First-principles data

Task: estimate the r2SCAN+rVV10 result for tetragonal Y$_2$NiPtSb$_2$ (P-4m2).
Answer: volume per atom 22.3 A^3/atom

Task: estimate the PBE result for the (0001) surface of 4H hexagonal Ag (16.3 Å slab).
Answer: surface energy γ 0.74 J m⁻²
When Ag (Fm-3m) is measured, the mean surface energy is 1.14 J/m².

Task: estimate the PBEsol result for Ge11Si (P1).
Answer: unit cell dimension a 4.004 angstrom, b-axis length 6.941 angstrom and length of lattice vector c 10.57 angstrom

Q: What does optB88-vdW give for V$_{\mathrm{Sb}}^{×}$ (site 1 of 2) in rhombohedral Al$_7$P$_3$As$_2$Sb$_2$ (R3m) (supercell of 56 atoms)?
A: The calculated energy gap between occupied and unoccupied states is 0.000 eV.

Task: estimate the PBEsol result for the (10-10) surface of 4H-SiC (film thickness: 10.7 Å, termination: H).
Answer: ionization energy 4.97 eV

Task: estimate the PBE result for the (100) surface of orthorhombic NaTaO$_3$ (Cmcm) (10.8 Å slab).
Answer: ionization energy 7.02 eV

Task: estimate the PBE result for the (001) surface of PbI2 (P42/mnm) (9.5 Å film).
Answer: ionization energy 6.03 eV

Task: estimate the r2SCAN+rVV10 result for tetragonal Fe$_2$AsI (P4mm) (remark: doubtful: it includes the strain energy of another functional's geometry).
Answer: ΔE$_f$ 0.02 eV atom⁻¹

Task: estimate the PBE result for the (110) surface of cubic Na$_3$Bi (8.1 Å slab).
Answer: work function Φ 3.76 eV

Task: estimate the PBEsol result for tetragonal LaSi$_2$TaO$_8$ (I-4m2).
Answer: unit cell dimension a 6.864 angstrom and length of lattice vector c 5.987 angstrom

Q: What does PBE+D3(BJ) give for rhombohedral InGaSe$_2$ (R3m) (+2% biaxial strain in the (0001) plane, indexed on the ordered cell)?
A: The unit cell dimension a is 3.971 angstrom and the length of lattice vector c is 23.99 angstrom.

Task: estimate the r2SCAN result for the (0001) surface of hexagonal GdCl$_3$ (6.1 Å slab).
Answer: CBM depth below vacuum 4.50 eV

Task: estimate the PBE+D3(BJ) result for a 2D sheet of 1T-SnSe$_2$ (5-layer-thick film).
Answer: average nearest-neighbour interatomic distance 2.731 angstrom, distance between the outermost atomic planes 27.29 angstrom and average interlayer distance d 6.024 angstrom

Q: What does PBE+D3 give for a 2D sheet of trigonal CuI (P3m1) (4-layer-thick film)?
A: The ionization energy is 4.75 eV.
In the lab, CuI (F-43m) shows an ionisation energy of 6 eV (photoemission threshold).

Task: estimate the PBE result for a (010)-oriented film of CaSb$_2$ (roughly 9 Å in thickness, outermost Ca sites occupied by Ba).
Answer: work function Φ 2.77 eV

Q: What does rVV10 give for monoclinic Sn$_2$PtS$_3$Se$_3$ (Cm)?
A: The average interlayer distance d is 5.728 angstrom.

Task: estimate the r2SCAN result for the (11-20) surface of rhombohedral PbSnTe$_2$ (R-3m) (9.0 Å slab).
Answer: calculated energy band gap 0.83 eV

Q: What does HSE06 give for tetragonal SnPbS$_2$ (P4/mmm) (remark: doubtful: it includes the strain energy of another functional's geometry)?
A: The alloy formation enthalpy from the Fm-3m parent compounds PbS and SnS is 3.209 meV atom⁻¹.

Q: What does HSEsol give for the (11-20) surface of rhombohedral B$_2$NP (R3m) (5.8 Å slab)?
A: The CBM depth below vacuum is 3.93 eV.

Task: estimate the PBE result for the (11-20) surface of trigonal Cd$_2$SeTe (P3m1) (9.1 Å slab).
Answer: surface energy γ 0.17 J m⁻²

Task: estimate the PBEsol result for the (010) surface of monoclinic IrPtSi$_2$ (P2$_1$/m) (7.1 Å slab).
Answer: work function Φ 4.93 eV

Q: What does WC give for the (111) surface of L12 TiPd$_3$ (Pm-3m) (4.5 Å slab) (remark: doubtful: it includes the strain energy of another functional's geometry)?
A: The surface energy γ is 1.83 J m⁻².

Q: What does PBE give for H$_{\mathrm{i}}^{×}$ in monoclinic GaAl$_2$PAs$_2$ (Pm) (supercell of 24 atoms)?
A: The largest displacement of a host atom is 0.532 angstrom.

Q: What does r2SCAN+rVV10 give for Al$_{\mathrm{Co}}$ in delafossite PdCoO$_2$ (1 of 7 replaced)?
A: The substitution energy is -4.63 eV.

Q: What does PBEsol give for a neutral Te vacancy in Mg3CTe (Pm-3m) (40-atom cell, from the pure elements)?
A: The defect formation energy is 3.06 eV.

Q: What does r2SCAN give for the (111) surface of cubic Ca$_3$Sr (Pm-3m) (12.9 Å slab)?
A: The surface energy γ is 0.46 J m⁻².

Q: What does PET-MAD-S 1.6 (machine-learned potential) give for rhombohedral GeSb$_2$STe$_3$ (R3m) (remark: doubtful: it includes the strain energy of another functional's geometry)?
A: The ΔE$_f$ is -0.10 eV atom⁻¹.

Q: What does r2SCAN give for rhombohedral Cu$_3$TaSe$_3$S (R3m)?
A: The crystal density is 5.971 g/cm³, the average nearest-neighbour interatomic distance is 2.364 angstrom, the unit cell dimension a is 7.894 angstrom, the length of lattice vector c is 9.901 angstrom, the mean S–neighbor distance (4 nearest neighbors) is 2.320 angstrom and the mean Se–neighbor distance (4 nearest neighbors) is 2.458 angstrom.

Q: What does r2SCAN give for the (010) surface of orthorhombic TiW$_7$ (Cmmm) (4.5 Å slab)?
A: The work function Φ is 4.67 eV.

Task: estimate the MACE-MPA-0 (machine-learned potential) result for monoclinic LaLuSc$_2$Al$_4$O$_{12}$ (C2/m).
Answer: B$_0$ 166 GPa

Q: What does GLLB-SC give for tetragonal Pb$_3$STe$_2$ (I4/mmm)?
A: The reciprocal of the direction-averaged inverse hole effective mass is 0.155 mₑ.

Q: What does PBEsol give for monoclinic Ga$_6$PN$_5$ (Cm) (remark: doubtful)?
A: The mean clamped-ion dielectric constant is 10.05.